At the HSE06 + spin-orbit coupling level, holes in LaTe3 (Cmcm) shows a thermopower at 600 K for a doping level of 1e+18 cm⁻³ of 0 uV/K, a thermopower at 600 K for a doping level of 1e+19 cm⁻³ of 0 uV/K and a thermopower at 600 K for a doping level of 1e+20 cm⁻³ of 0 uV/K.
According to r²SCAN+rVV10, Cs5N2I4 (P2/m) has a ΔE_f of -1.36 eV atom⁻¹.
According to r²SCAN, TaIr2Pd (P4/mmm) has an abs(C_Q) for Ir of 187 MHz and a position of the highest-frequency peak in the iridium NQR spectrum of 93.4 MHz.
According to r²SCAN+rVV10, SiC (111)B (F-43m) on top of GdVO4 (110) has an ideal work of separation of 1.44 J/m^2, a shortest interfacial contact distance of 1.65 Å and a potential step due to the interface dipole of 0.00 eV.
At the r²SCAN with HSE06 band edges level, a Hf dopant on a Ga site (HfGa) in beta-Ga2O3 (Wyckoff position 4i (0.34, 0, 0.19), at the chemical potential limit that most favours the defect) (remark: further charges may be stable) shows a formation energy in the +1 charge state with the Fermi level at the valence band maximum of -2.68 eV and a formation energy in the 0 charge state with the Fermi level at the valence band maximum of 1.47 eV.
At the HSE level, AgPd2O4 (C2/m) shows a computed band-gap energy of 0.28 eV.
According to r²SCAN + spin-orbit coupling, TiFe6P4 (P-6m2) has a magnetocrystalline anisotropy constant of -0.11 MJ/m³ and an E_MAE of -0.015 meV per magnetic atom.
At the r²SCAN level, Sm2O3 (C2/m) shows a ΔE_f of -3.71 eV atom⁻¹. Experiment gives it a formation enthalpy of -433.9 kcal/mol (monoclinic, 298.15 K).
According to r²SCAN, KLi6PtO6 (R-3m) has a spin-wave stiffness coefficient of 358 meV Å² and an exchange stiffness A of 1.0 pJ/m.
At the r²SCAN level, Ba8PdAu2In (P2/m) shows an electric field gradient (EFG) V_zz at gold nuclei of -2.91 ×10²¹ V/m² and an EFG asymmetry (Au) of 0.91.
According to r²SCAN+rVV10, the 197Au Mössbauer spectrum of CuAuTe2 (C2/m) has an Au quadrupole splitting of -3.63 mm/s, an electric field gradient (EFG) V_zz at gold nuclei of -34.2 ×10²¹ V/m² and an EFG asymmetry (Au) of 0.05.
According to r²SCAN with hybrid band edges, an a-Ti0.7Zr0.3O2/GaN stack (remark: a learned potential made the glass; this method failed a lab check: barrier for electrons) has an electron barrier height of 0.875 eV.